Td-tungsten ditelluride / PBE+D3(BJ) / D(E) averaged from about 0.4 eV below to about 0.4 eV above E_F 0.290 states/eV per atom
GeC11 [P-6m2] / r2SCAN+rVV10 / D(E) averaged from about 0.4 eV below to about 0.4 eV above E_F 0.037 states/eV per atom